Calculated properties

PBEsol run on Co1 Ni1 Pt2 (Pmmm), -1.5% biaxial strain in the (100) plane finished: unit cell dimension a = 2.697 angstrom, unit cell dimension b = 3.566 angstrom, lattice constant c = 5.256 angstrom, crystal density = 16.68 g/cm³, average nearest-neighbor distance = 2.593 angstrom, shortest Ni–neighbor distance in the first coordination shell = 2.594 angstrom